Simulation summary

1. Lu6TeO12 [R-3], on the lattice of Bi6TeO12: DFT-PBEsol θ_D from the mean sound velocity 319.2 K
2. SrCsSb [P6_3/mmc, hexagonal]: DFT-PBEsol θ_D from the mean sound velocity 186.0 K
3. Cd2SeTe [P3m1, trigonal]: DFT (LDA) θ_D from the mean sound velocity 169.9 K
4. InNiY [Pnma, orthorhombic]: PET-OMat-S (machine-learned potential) θ_D from the mean sound velocity 246.4 K
5. LuHfZr2N4 [P2/m]: DFT-PBEsol θ_D from the mean sound velocity 585.1 K
6. GaAg4Y [Cmmm, orthorhombic]: DFT-PBEsol θ_D from the mean sound velocity 264.6 K
7. WLuO4 [Cmmm, orthorhombic]: DFT-r2SCAN θ_D from the mean sound velocity 431.1 K
8. MgScHf [I4mm]: DFT-r2SCAN θ_D from the mean sound velocity 314.9 K
9. Nb2TaAl [P4/mmm]: DFT-r2SCAN θ_D from the mean sound velocity 348.3 K
10. RuV10 [C2/m, monoclinic]: DFT-PBEsol θ_D from the mean sound velocity 383.1 K
11. Pt3Cu2IrMo2 [Pmm2, orthorhombic]: DFT-r2SCAN θ_D from the mean sound velocity 313.2 K
12. Zr3SiP [Cmcm, orthorhombic]: DFT-PBEsol θ_D from the mean sound velocity 354.9 K
13. BaSrSbCl [R3m]: DFT-PBEsol θ_D from the mean sound velocity 161.3 K
14. BeMg4Te5 [I-4]: DFT-PBEsol θ_D from the mean sound velocity 204.8 K
15. V2Nb2Ti3 [C2/m, monoclinic]: DFT-PBEsol θ_D from the mean sound velocity 289.4 K
16. GaAuPdPt [P4mm, tetragonal]: DFT-HSE06 θ_D from the mean sound velocity 239.2 K